Computed values

Task: estimate the PBE+D3(BJ) result for AuBiBr₄ (gold bismuth bromide) (Cmmm).
Answer: mean electron effective mass 0.32 m_e